{"compound": "cubic C1 Ga2 Ti6", "space_group": "Fm-3m, No. 225", "method": "r²SCAN", "remark": "elastically unstable", "crystallographic density Dx [g/cc]": 5.34}